* hafnia in Pca2$_1$, No. 29, substitutional Li on the Hf site (Li$_\text{Hf}$), best-case growth conditions for incorporation, μ_Li = -2.8 eV and μ_Hf = -9.15 eV with the elemental standard states as zero: r2SCAN with HSE06 band edges (remark: the defect may not keep this charge in a larger cell; not checked against measurements) formation energy with Fermi level at valence band top (charge +2) 4.28 eV
* In$_4$AsP$_3$ in P$\bar{4}$3m, No. 215, F in an interstitial position (F$_\text{i}$), ordered alloy, at the chemical-potential limit that minimizes the defect formation energy, μ_F = -3.55 eV referenced to the element: r2SCAN+rVV10 with HSE06 band edges + a hydrogenic model with r2SCAN's band mass (remark: a lower state may be missing; not checked against measurements) formation energy with Fermi level at valence band top (charge 0) 1.29 eV
* rhombohedral LaAlO3 in R-3c, interstitial Pt, in the growth that favours it most, with chemical potentials relative to the elements of 0 eV for Pt: r2SCAN with HSE06 band edges (remark: not converged with the cell's size; a lower state may be missing; not checked against measurements) formation energy with Fermi level at valence band top (charge +3) 1.58 eV
* CaF2 in Fm-3m, In on Ca's site, in the growth that favours it most, with chemical potentials relative to the elements of 0 eV for In and -5.21 eV for Ca: r2SCAN with HSE06 band edges (remark: the defect may not keep this charge in a larger cell; an unsure finite-size correction; not checked against measurements) formation energy with Fermi level at valence band top (charge -4) 34.94 eV
* hexagonal molybdenum disilicide, substitutional Cl on the Si site (Cl$_\text{Si}$), best-case growth conditions for incorporation, μ_Cl = -1.68 eV and μ_Si = -0.49 eV with the elemental standard states as zero: r2SCAN with HSE06 band edges (remark: an unsure finite-size correction; not checked against measurements) formation energy with Fermi level at valence band top (charge -1) 5.82 eV, formation energy with Fermi level at valence band top (charge -3) 6.57 eV, formation energy with Fermi level in mid gap 5.55 eV
* quartz-type germania, substitutional B on the Ge site (B$_\text{Ge}$), best-case growth conditions for incorporation, μ_B = -4.7 eV and μ_Ge = -3.08 eV with the elemental standard states as zero: r2SCAN with HSE06 band edges + a polaron self-interaction correction (remark: not checked against measurements) formation energy with Fermi level at valence band top (charge 0) 2.08 eV
* HZO in P$\bar{1}$, No. 2, substitutional B on the O site (B$_\text{O}$), ordered alloy, Wyckoff position 2i with 1 Hf, 2 Zr and 1 O neighbors at an average distance of 2.20 Å, most favorable growth conditions for this defect, Δμ_B = -0.18 eV, Δμ_O = -4.2 eV: r2SCAN with HSE06 band edges (remark: not checked against measurements) formation energy with Fermi level at valence band top (charge -2) 13.80 eV, formation energy with Fermi level at valence band top (charge -3) 18.28 eV
* 2H-MoS2 in P63/mmc, interstitial B, in the growth that favours it most, with chemical potentials relative to the elements of -0.2 eV for B: r2SCAN+rVV10 with HSE06 band edges (remark: a lower state may be missing; not checked against measurements) formation energy with Fermi level at valence band top (charge +3) 2.73 eV, formation energy with Fermi level at valence band top (charge +2) 2.85 eV, formation energy with Fermi level at valence band top (charge +1) 2.98 eV, formation energy with Fermi level at valence band top (charge 0) 3.75 eV, formation energy with Fermi level at valence band top (charge -1) 4.33 eV, formation energy with Fermi level at valence band top (charge -2) 5.76 eV
* gallium nitride, W in an interstitial position (W$_\text{i}$), μ$_i$ = μ$_i$(pure element) for every species: HSE06 (remark: a lower state may be missing; an unsure finite-size correction; a hybrid suits this metal reservoir poorly; not checked against measurements) formation energy with Fermi level at valence band top (charge +5) 2.23 eV
* bixbyite indium(III) oxide in Ia$\bar{3}$, No. 206, Cu in an interstitial position (Cu$_\text{i}$), at the chemical-potential limit giving the lowest formation energy, Δμ(Cu) = 0 eV (elemental reference): r2SCAN with HSE06 band edges + a hydrogenic model with r2SCAN's band mass (remark: a lower state may be missing; not checked against measurements) formation energy with Fermi level at valence band top (charge 0) 2.42 eV
* ZnTe in F-43m, Si on Te's site, in the growth that favours it most, with chemical potentials relative to the elements of 0 eV for Si and -1.07 eV for Te: r2SCAN+rVV10 with HSE06 band edges (remark: not checked against measurements) formation energy with Fermi level at valence band top (charge -1) 2.98 eV, formation energy with Fermi level at valence band top (charge -2) 4.12 eV, formation energy with Fermi level in mid gap 1.79 eV
* MgAl2O4 spinel in Fd-3m, La on Mg's site, in the growth that favours it most, with chemical potentials relative to the elements of -1.58 eV for La and -0.73 eV for Mg: r2SCAN with HSE06 band edges (remark: not checked against measurements) formation energy with Fermi level at valence band top (charge +1) -1.87 eV, formation energy with Fermi level in mid gap 1.72 eV